Calculated properties

When K<sub>2</sub>TeO<sub>3</sub> in P2<sub>1</sub>/c, No. 14 is calculated with r2SCAN+rVV10, the formation energy is -1.7 eV per atom.
We ran r2SCAN+rVV10 on Ag<sub>2</sub>CdSiO<sub>4</sub> in Pna2<sub>1</sub>, No. 33 and found that its calculated band gap is 0.8 eV.
When ThTe<sub>2</sub>I<sub>2</sub> in C2/m, No. 12 is calculated with r2SCAN, the density-of-states mass of the electrons is 1.44 mₑ, the electron mass in the lightest direction is 0.13 mₑ, the electron mass in the heaviest direction is 4.56 mₑ, the electrons' distance to the next band at their edge is 1.02 eV, the density-of-states mass of the holes in r2SCAN is 3.50 mₑ and the hole mass in the lightest direction is 0.67 mₑ.
When Sm<sub>2</sub>Au<sub>2</sub>Cd in P4/mbm, No. 127 is calculated with r2SCAN, the density is 10.98 g/cm³, the energy above competing phases is 2 meV/atom and the states at Fermi level is 0.75 per eV per atom.